Simulation summary

TASK predicts that a Si dangling bond (backed by three N) with Sb in place of the Si near the interface of Si3N4 on the polar faces of Al0.25Ga0.75N (5.1 Å into the amorphous Si3N4 from interface 2, the N face, (000-1), of Al0.25Ga0.75N against Si3N4) (remark: one site in one model; its depth differs with its charge; the same calculation in HSE06 missed its lab check) has a transition level above valence band of Al0.25Ga0.75N (0/-1) of 2.57 eV.

r2SCAN predicts that the Ga_Si substitutional defect near the SiO2/Al0.25Ga0.75N interface, polar-face model (1.8 Å into the amorphous SiO2 from interface 1, the metal face, (0001), of Al0.25Ga0.75N against SiO2, at a site bonded to 4 O) (remark: one site in one model; the same calculation in HSE06 missed its lab check) has a transition level above valence band of Al0.25Ga0.75N (0/-1) of 0.52 eV.

TASK predicts that an N-vacancy–2H complex near the interface of an Al2O3 overlayer on Al0.25Ga0.75N(0001) (1.5 Å into the Al0.25Ga0.75N from interface 1, the Ga face, (0001), of Al0.25Ga0.75N against Al2O3) (remark: one site in one model; one charge is only metastable; the same calculation in HSE06 missed its lab check) has a transition level above valence band of Al0.25Ga0.75N (-1/-2) of 4.29 eV and a transition level above valence band of Al0.25Ga0.75N (-2/-3) of 4.38 eV.